the aqueous cleavage of the Ge-Ge bond of Ge(GeH3)(OH)2-GeH3 (a cluster model of germanium) by H2F3⁻, 3 further explicit waters, etchant at 1 mol/L, associative path by PBE0-D3(BJ)/SMD//B3LYP-D4 (remark: this method missed its lab check; ωB97M-V's barriers for Ge and SiGe are far above those from measured etch rates) => Gibbs energy barrier at 25 °C (largest rise from the reactants or any minimum reached first) 118.0 kJ/mol, log10 of the Eyring rate per bond in s⁻¹ (25 °C, 1 mol/L of etchant) -7.9
aqueous cleavage of the Si-Si bond of SiH2(OH)-SiH2PH2 (a cluster model of phosphorus-doped silicon) by OH⁻, with 3 extra explicit water molecules and 1 M etchant, via an associative route by PBE0-D3(BJ)/SMD//B3LYP-D4 (remark: this method missed its lab check) => Gibbs energy barrier at 25 °C (largest rise from the reactants or any minimum reached first) 57.7 kJ/mol, log10 of the Eyring rate per bond in s⁻¹ (25 °C, 1 mol/L of etchant) 2.7
aqueous oxidation of the Si-Si bond of SiH2-SiH2 in the ring SiH2(SiH2)4 (a cluster model of amorphous silicon) by HO2⁻, multistep oxidation in 1 M etchant with 3 extra explicit solvent waters by LC-ωPBE-D3(BJ)/SMD//B3LYP-D4 (remark: this method missed its lab check) => Gibbs energy barrier at 25 °C (largest rise from the reactants or any minimum reached first) 79.9 kJ/mol, log10 of the Eyring rate per bond in s⁻¹ (25 °C, 1 mol/L of etchant) -1.2
aqueous cleavage of the Si-N bond of Si(NHSiH3)3-NH2 (a cluster model of silicon nitride) by water (helped by acetic acid), associative alternative to the lowest reaction path identified, at 1 M etchant with 3 more explicit waters by PBE0-D3(BJ)/SMD//B3LYP-D4 (remark: this method missed its lab check; ωB97M-V's Si-N barriers are far below those from measured etch rates) => Gibbs energy barrier at 25 °C (largest rise from the reactants or any minimum reached first) 40.6 kJ/mol
wet-chemical oxidation of the Ge-H bond in a Ge(SiH$_{3}$)$_{2}$(OH)-H cluster representing SiGe by aqueous HO$_{2}$⁻, extra explicit H2O: 3, etchant: 1 M, path: alternative to the lowest found, mechanism: one-step oxidation by ωB97M-V/C-PCM//B3LYP-D4 (remark: this method missed its lab check; probably too high, as this functional overestimates saddles with a long O-O bond; ωB97M-V's barriers for Ge and SiGe are far above those from measured etch rates) => Gibbs energy barrier at 25 °C (largest rise from the reactants or any minimum reached first) 132.6 kJ/mol
silicon nitride wet-etch step in which water, aided by H3PO4, cleaves the Si-N bond of the model cluster Si(NH2)3-NHSi(OH)3 in aqueous solution, 3 added explicit waters, c(etchant) = 1 mol/L, along the associative path by PBE0-D3(BJ)/SMD//B3LYP-D4 (remark: this method missed its lab check; probably overstates the barrier, as another protonated group would leave first; another path, with a much lower barrier, may be taken instead; ωB97M-V's Si-N barriers are far below those from measured etch rates) => Gibbs energy barrier at 25 °C (largest rise from the reactants or any minimum reached first, even off the path) 83.9 kJ/mol, log10 of the Eyring rate per bond in s⁻¹ (25 °C, 1 mol/L of etchant) -1.9
cleavage of the Si–C bond of Si(OH)$_{3}$–CH$_{3}$, a molecular model of a low-κ organosilicate dielectric, by a pair of HF molecules in water, 3 further explicit waters, etchant at 1 mol/L, its parts already together, an alternative to the lowest path found, dissociative path by ωB97M-V/C-PCM//B3LYP-D4 (remark: this method missed its lab check; rough, as a constrained structure stands in for a saddle) => Gibbs energy barrier at 25 °C (largest rise from the reactants or any minimum reached first) 176.2 kJ/mol
wet-chemical step in which aqueous OH⁻ breaks the Si-F bond on post-halogen-etch silicon (modeled as the cluster Si(SiH$_{3}$)$_{3}$-F), with 2 extra explicit water molecules and 1 M etchant, via an associative route by PBE0-D3(BJ)/SMD//B3LYP-D4 (remark: this method missed its lab check; rough, as its top isn't a saddle) => Gibbs energy barrier at 25 °C (largest rise from the reactants or any minimum reached first) 36.8 kJ/mol, log10 of the Eyring rate per bond in s⁻¹ (25 °C, 1 mol/L of etchant) 6.3
Ga-N bond breaking by HBr(aq) in GaN modeled as a GaCl$_{2}$(H$_{2}$O)-NH$_{2}$ cluster, reactants plus 3 explicit H2O, preformed etchant complex conc. 1 M, incoming group attaches to the metal first by PBE0-D3(BJ)/SMD//B3LYP-D4 (remark: this method missed its lab check; the metal has fewer neighbors than in many solids, so may react far more easily than its film; the metal may hold too few waters; ωB97M-V's barriers on metals are below measured ones) => Gibbs energy barrier at 25 °C (largest rise from the reactants or any minimum reached first) 52.7 kJ/mol, log10 of the Eyring rate per bond in s⁻¹ (25 °C, 1 mol/L of preassociated etchant) 3.6
aqueous-phase scission of the silicon–nitrogen bond in Si(OH)$_{3}$-NHCH$_{3}$ (a molecular model for SiCN) by the F⁻ ion, with 3 extra explicit water molecules and 1 M etchant, via an associative route by ωB97M-V/SMD//B3LYP-D4 (remark: this method missed its lab check; ωB97M-V's Si-N barriers are far below those from measured etch rates) => Gibbs energy barrier at 25 °C (largest rise from the reactants or any minimum reached first) 41.2 kJ/mol, log10 of the Eyring rate per bond in s⁻¹ (25 °C, 1 mol/L of etchant) 5.6, log10 of the second-order Eyring rate constant per bond in L mol⁻¹ s⁻¹ (25 °C, dilute limit) 5.6
In-N bond breaking by HF(aq) in InN modeled as an In(OH)$_{2}$(H$_{2}$O)-NH$_{2}$ cluster, 3 extra explicit H2O, [etchant] = 1 M, incoming ligand coordinates to the metal first by PBE0-D3(BJ)/SMD//B3LYP-D4 (remark: this method missed its lab check; the metal has fewer neighbors than in many solids, so may react far more easily than its film; the metal may hold too few waters; ωB97M-V's barriers on metals are below measured ones) => Gibbs energy barrier at 25 °C (largest rise from the reactants or any minimum reached first) 47.4 kJ/mol, log10 of the Eyring rate per bond in s⁻¹ (25 °C, 1 mol/L of etchant) 4.5
the aqueous cleavage of the Ga-O bond of Ga(OH)2(H2O)-OSi(OH)3 (a cluster model of a silicate of Ga) by HCl, 3 further explicit waters, etchant at 1 mol/L, its parts already together, a path on which the metal first binds the new group by r2SCAN-D4/SMD//B3LYP-D4 (remark: this method missed its lab check; the metal has fewer neighbors than in many solids, so may react far more easily than its film; the metal may hold too few waters; ωB97M-V's barriers on metals are below measured ones; forms with a further bridge, which can be much lower, were left out) => Gibbs energy barrier at 25 °C (largest rise from the reactants or any minimum reached first) 30.4 kJ/mol, log10 of the Eyring rate per bond in s⁻¹ (25 °C, 1 mol/L of preassociated etchant) 7.5